- InGaZnO₄ in the amorphous phase, O atom (bonded to 2 In, 1 Ga and 1 Zn; 3.69 Å from the defect) at an O vacancy holding one H (charge +1; as H on metal; the missing O was bonded to 2 In and 1 Ga; nearest metals Ga at 1.8 Å, In at 2.2 Å, In at 3.0 Å, Ga at 3.7 Å and Ga at 3.7 Å): HSE06 on r2SCAN geometries (remark: such values missed their lab check; a learned potential made the glass) quadrupole coupling C_Q of ¹⁷O 3.05 MHz